When MgAu3Zn4 (C2/m, monoclinic) is calculated with HSE06, the theoretical energy band gap is 0.00 eV.

We ran PBE0@PBE on MgBeSe2 (P3m1) and found that its theoretical energy band gap is 4.35 eV.